First-principles data

compound	symmetry	case	theory	remark	result
hexagonal titanium diboride (TiB2)	#191	boron-site bismuth, rich limits set by the pure elements or spontaneous vacancies, ignoring other compounds	r2SCAN	not checked against measurements; may not be converged with the cell's size	heat of solution of bulk bismuth at the Ti-rich limit 10.72 eV; heat of solution of bulk bismuth at the B-rich limit 12.40 eV
cubic diamond (carbon)	-	substitutional ruthenium, charge -1, spin 1/2, about C3v symmetry, nucleus: C with 4 C at 1.50 to 1.56 Å and 1 Ru at 2.47 Å, 2.47 Å from the atom with the most spin, mean of 3 alike	PBEsol on HSE06 geometries	-	A_iso(¹³C) -5.28 MHz; ¹³C anisotropic hyperfine parameter b (A∥ = a + 2b) -0.87 MHz; ∫(ρ↑ − ρ↓) dV over the atom's Voronoi cell 0.014 electrons
Si0.5Ge0.5(100)-(2×1) slab with every dimer atom bonded to a single Cl	-	etch step (*Ge)(*Si)GeCl2 + Cl(g) → (*Ge)GeCl3 + *Si• (Cl• breaking the Ge-Si back bond, from the Ge side; once the site has reacted with 1 Cl2), at a site where one Ge atom starts bonded to Cl at 2.18, Cl at 2.27, Si at 2.44, Ge at 2.53 Å, 1.22 nm² cell	RPBE//r²SCAN+rVV10	not checked against measurements; includes the strain of a crowded layer; one random arrangement of the alloy; without the halogen atom's spin-orbit coupling	adsorption energy E_ads prior to reaction, with negative values for exothermic adsorption -0.20 eV
the aqueous cleavage of the Hf-O bond of Hf(OH)3-OTi(OH)3 (a cluster model of doped or mixed HfO2) by acid hydrolysis with H3O⁺	-	3 further explicit waters, etchant at 1 mol/L, hydrolysis	ωB97M-V/SMD//B3LYP-D4	this method missed its lab check; the metal has fewer neighbors than in many solids, so may react far more easily than its film; the metal may hold too few waters; ωB97M-V's barriers on metals are below measured ones; forms with a further bridge, which can be much lower, were left out	Gibbs free energy barrier at 25 °C (largest rise from the reactants or any preceding minimum) 61.4 kJ/mol; log10(k_Eyring/s⁻¹) per bond at 25 °C with 1 mol/L etchant 2.0
gas-phase addition Mo((CH3)3CN)2(N(CH3)2)2 + N2H4 → Mo((CH3)3CNH)((CH3)3CN)(N(CH3)2)2(NH2NH)	-	-	r²SCAN-D4//ωB97X-D3(BJ)	not checked against measurements	enthalpy change of the reaction at 298 K 4.5 kJ/mol
orthorhombic titanium disilicide (TiSi2)	#70	randomly placed Zn atoms on Si sites, 2.9 per 100 lattice sites, or 4% of the Si sites	PBEsol	-	density 4.27 g/cm^3; ΔV/V_0 vs. the defect-free crystal with equal site count (uncertainty ≥ 0.5 percentage points) 0.8 %
wurtzite AlN	P63mc	B on Al's site next to interstitial N, charge +1, spin 1, about Cs symmetry, nucleus: N with 1 N at 1.27 Å, 1 B at 1.62 Å and 1 Al at 2.02 Å, part of the defect and with the most spin	r²SCAN on HSE06 geometries	the ground state is unsure; the sign means little, as η is near 1	¹⁴N quadrupole coupling constant e²qQ/h 1.00 MHz
amorphous In-Ga-Zn oxide (In:Ga:Zn = 5:1:6)	-	O atom (bonded to 3 In and 1 Zn; 3.06 Å from the defect) at an O vacancy holding one H (charge -1; as H on metal; the missing O was bonded to 2 In and 2 Zn; nearest metals Zn at 1.8 Å, In at 1.9 Å, In at 1.9 Å, Zn at 2.5 Å and Zn at 3.1 Å)	r2SCAN	such values missed their lab check; a learned potential made the glass; the structure isn't a minimum in HSE06; metals trap two of the electrons, and in HSE06 such forms are almost never as stable as charge +1	C_Q (e²qQ/h) of ¹⁷O -2.00 MHz; η (EFG) 0.46